First-principles data

Zr₃HfS₈ in Pm by LDA (remark: doubtful: it includes the strain energy of another functional's geometry) => mixing enthalpy with respect to R-3m HfS₂ and R-3m ZrS₂ 0.574 meV per atom